Simulation summary

[r2SCAN] low-density amorphous InGaZnO₄ (5.53 g/cm³), O atom (bonded to 2 In and 1 Ga; 2.66 Å from the defect) at interstitial H (charge +1; as a hydroxyl; nearest metals In at 2.5 Å, Zn at 2.6 Å, Zn at 2.8 Å, Ga at 2.9 Å and Zn at 3.2 Å) (remark: such values missed their lab check; a learned potential made the glass): C_Q (e²qQ/h) of ¹⁷O = 4.75 MHz, EFG asymmetry parameter η = 0.60